Calculations on Sr6CaHf(BO3)6 (R-3) with r2SCAN meta-GGA yield a strongest Raman line of 294 cm-1, a strongest Raman line percent of area of 15, a strongest Raman line efficiency of 18 ×10⁻⁹ per cm per sr, a total Raman efficiency of 120 ×10⁻⁹ per cm per sr and a mean electronic permittivity of 3.04.

With r2SCAN meta-GGA, we obtain for L21 Au2InTi a strongest Raman line of 80 cm-1.

Calculations on HInO2 (Pmn21) with r2SCAN meta-GGA yield a strongest Raman line of 2648 cm-1, a strongest Raman line percent of area of 29, a strongest Raman line efficiency of 97 ×10⁻⁹ per cm per sr, a total Raman efficiency of 340 ×10⁻⁹ per cm per sr and a mean electronic permittivity of 3.85.

With r2SCAN meta-GGA, we obtain for NiAs-type CuSn (P63/mmc) a strongest Raman line of 112 cm-1.

With r2SCAN meta-GGA, we obtain for Al6Ca4CrO16 (I-4) a strongest Raman line of 923 cm-1, a strongest Raman line percent of area of 40, a strongest Raman line efficiency of 78 ×10⁻⁹ per cm per sr, a total Raman efficiency of 190 ×10⁻⁹ per cm per sr and a mean electronic permittivity of 2.66.

With r2SCAN+rVV10 and r2SCAN, we obtain for CsS4SiTb (P212121) a strongest Raman line of 407 cm-1, a strongest Raman line percent of area of 37, a strongest Raman line efficiency of 320 ×10⁻⁹ per cm per sr, a total Raman efficiency of 880 ×10⁻⁹ per cm per sr and a mean electronic permittivity of 4.33.

With r2SCAN meta-GGA, we obtain for As2BaGa2O7 (R32) a strongest Raman line of 621 cm-1, a strongest Raman line percent of area of 32, a strongest Raman line efficiency of 77 ×10⁻⁹ per cm per sr, a total Raman efficiency of 240 ×10⁻⁹ per cm per sr and a mean electronic permittivity of 3.04.

With r2SCAN+rVV10 and r2SCAN, we obtain for OPb (Aem2) a strongest Raman line of 137 cm-1, a strongest Raman line percent of area of 44, a strongest Raman line efficiency of 1400 ×10⁻⁹ per cm per sr, a total Raman efficiency of 3100 ×10⁻⁹ per cm per sr and a mean electronic permittivity of 6.74.

With r2SCAN meta-GGA, we obtain for S4Sc2Zn thiospinel a strongest Raman line of 214 cm-1, a strongest Raman line percent of area of 83, a strongest Raman line efficiency of 920 ×10⁻⁹ per cm per sr, a total Raman efficiency of 1100 ×10⁻⁹ per cm per sr and a mean electronic permittivity of 6.79.

With r2SCAN+rVV10 and r2SCAN, we obtain for C24H20BNa (I-42m) a strongest Raman line of 79 cm-1, a strongest Raman line percent of area of 17, a strongest Raman line efficiency of 220 ×10⁻⁹ per cm per sr, a total Raman efficiency of 1300 ×10⁻⁹ per cm per sr and a mean electronic permittivity of 2.79.

Calculations on AlPS4 (P222) with r2SCAN+rVV10 and r2SCAN yield a strongest Raman line of 426 cm-1, a strongest Raman line percent of area of 43, a strongest Raman line efficiency of 610 ×10⁻⁹ per cm per sr, a total Raman efficiency of 1400 ×10⁻⁹ per cm per sr and a mean electronic permittivity of 3.81.

Calculations on olivine-type Ca2S4Sn with r2SCAN+rVV10 and r2SCAN yield a strongest Raman line of 350 cm-1, a strongest Raman line percent of area of 47, a strongest Raman line efficiency of 940 ×10⁻⁹ per cm per sr, a total Raman efficiency of 2000 ×10⁻⁹ per cm per sr and a mean electronic permittivity of 4.40.

With r2SCAN meta-GGA, we obtain for CaS7Y4 (Cm) a strongest Raman line of 260 cm-1, a strongest Raman line percent of area of 16, a strongest Raman line efficiency of 100 ×10⁻⁹ per cm per sr, a total Raman efficiency of 650 ×10⁻⁹ per cm per sr and a mean electronic permittivity of 6.02.

With r2SCAN meta-GGA, we obtain for GeNi (P63/mmc) a strongest Raman line of 175 cm-1.

With r2SCAN meta-GGA, we obtain for tetragonal Na3SbS4 (P-421c) a strongest Raman line of 363 cm-1, a strongest Raman line percent of area of 58, a strongest Raman line efficiency of 2100 ×10⁻⁹ per cm per sr, a total Raman efficiency of 3700 ×10⁻⁹ per cm per sr and a mean electronic permittivity of 4.28.

With r2SCAN meta-GGA, we obtain for Cu2O2S2Sr2Zn (I4/mmm) a strongest Raman line of 94 cm-1, a strongest Raman line percent of area of 39, a strongest Raman line efficiency of 590 ×10⁻⁹ per cm per sr, a total Raman efficiency of 1500 ×10⁻⁹ per cm per sr and a mean electronic permittivity of 5.92.

Calculations on Ag4CdGe2S7 (Cc) with r2SCAN meta-GGA yield a strongest Raman line of 366 cm-1, a strongest Raman line percent of area of 17, a strongest Raman line efficiency of 2100 ×10⁻⁹ per cm per sr, a total Raman efficiency of 12000 ×10⁻⁹ per cm per sr and a mean electronic permittivity of 6.63.

With r2SCAN+rVV10 and r2SCAN, we obtain for AlInMgSe4 (I-4) a strongest Raman line of 128 cm-1, a strongest Raman line percent of area of 41, a strongest Raman line efficiency of 1400 ×10⁻⁹ per cm per sr, a total Raman efficiency of 3500 ×10⁻⁹ per cm per sr and a mean electronic permittivity of 5.40.

Calculations on delafossite CuGaO2 (R-3m) with r2SCAN meta-GGA yield a strongest Raman line of 371 cm-1, a strongest Raman line percent of area of 95, a strongest Raman line efficiency of 19 ×10⁻⁹ per cm per sr, a total Raman efficiency of 20 ×10⁻⁹ per cm per sr and a mean electronic permittivity of 5.47.

With r2SCAN meta-GGA, we obtain for CdCu2Se4Si (I-42m) a strongest Raman line of 213 cm-1, a strongest Raman line percent of area of 50, a strongest Raman line efficiency of 9200 ×10⁻⁹ per cm per sr, a total Raman efficiency of 18000 ×10⁻⁹ per cm per sr and a mean electronic permittivity of 8.51.

Calculations on BaGa2Sb2O7 (R32) with r2SCAN meta-GGA yield a strongest Raman line of 583 cm-1, a strongest Raman line percent of area of 27, a strongest Raman line efficiency of 130 ×10⁻⁹ per cm per sr, a total Raman efficiency of 490 ×10⁻⁹ per cm per sr and a mean electronic permittivity of 3.37.

With r2SCAN meta-GGA, we obtain for AgZn2AlS4 (I-42m) a strongest Raman line of 277 cm-1, a strongest Raman line percent of area of 31, a strongest Raman line efficiency of 150 ×10⁻⁹ per cm per sr, a total Raman efficiency of 490 ×10⁻⁹ per cm per sr and a mean electronic permittivity of 5.40.

With r2SCAN meta-GGA, we obtain for Ba3In4O9 (R32) a strongest Raman line of 436 cm-1, a strongest Raman line percent of area of 41, a strongest Raman line efficiency of 89 ×10⁻⁹ per cm per sr, a total Raman efficiency of 210 ×10⁻⁹ per cm per sr and a mean electronic permittivity of 4.31.

With r2SCAN meta-GGA, we obtain for AlBiO6Te (P312) a strongest Raman line of 720 cm-1, a strongest Raman line percent of area of 50, a strongest Raman line efficiency of 330 ×10⁻⁹ per cm per sr, a total Raman efficiency of 650 ×10⁻⁹ per cm per sr and a mean electronic permittivity of 4.43.

With r2SCAN meta-GGA, we obtain for Ga4HgP4Se (R3m) a strongest Raman line of 129 cm-1, a strongest Raman line percent of area of 35, a strongest Raman line efficiency of 990 ×10⁻⁹ per cm per sr, a total Raman efficiency of 2800 ×10⁻⁹ per cm per sr and a mean electronic permittivity of 9.78.

Calculations on CaS4Sn3 (Pm) with r2SCAN+rVV10 and r2SCAN yield a strongest Raman line of 137 cm-1, a strongest Raman line percent of area of 18, a strongest Raman line efficiency of 42000 ×10⁻⁹ per cm per sr, a total Raman efficiency of 230000 ×10⁻⁹ per cm per sr and a mean electronic permittivity of 13.43.

Calculations on Ca3Ga3O14SbSi2 (P321) with r2SCAN meta-GGA yield a strongest Raman line of 580 cm-1, a strongest Raman line percent of area of 33, a strongest Raman line efficiency of 58 ×10⁻⁹ per cm per sr, a total Raman efficiency of 180 ×10⁻⁹ per cm per sr and a mean electronic permittivity of 3.14.

Calculations on Ga7Te10 (R32) with r2SCAN+rVV10 and r2SCAN yield a strongest Raman line of 140 cm-1, a strongest Raman line percent of area of 23, a strongest Raman line efficiency of 7700 ×10⁻⁹ per cm per sr, a total Raman efficiency of 34000 ×10⁻⁹ per cm per sr and a mean electronic permittivity of 9.02.

With r2SCAN+rVV10 and r2SCAN, we obtain for WO(P2O7) (C2/m) a strongest Raman line of 1030 cm-1, a strongest Raman line percent of area of 19, a strongest Raman line efficiency of 170 ×10⁻⁹ per cm per sr, a total Raman efficiency of 880 ×10⁻⁹ per cm per sr and a mean electronic permittivity of 3.39.

With r2SCAN meta-GGA, we obtain for BaSrO2 (R-3m) a strongest Raman line of 411 cm-1, a strongest Raman line percent of area of 58, a strongest Raman line efficiency of 22 ×10⁻⁹ per cm per sr, a total Raman efficiency of 38 ×10⁻⁹ per cm per sr and a mean electronic permittivity of 3.74.

Calculations on N3ScW (R3c) with r2SCAN meta-GGA yield a strongest Raman line of 339 cm-1, a strongest Raman line percent of area of 23, a strongest Raman line efficiency of 8400 ×10⁻⁹ per cm per sr, a total Raman efficiency of 36000 ×10⁻⁹ per cm per sr and a mean electronic permittivity of 11.28.

Calculations on AsHgP (R3m) with r2SCAN+rVV10 and r2SCAN yield a strongest Raman line of 427 cm-1, a strongest Raman line percent of area of 54, a strongest Raman line efficiency of 8800 ×10⁻⁹ per cm per sr, a total Raman efficiency of 16000 ×10⁻⁹ per cm per sr and a mean electronic permittivity of 13.04.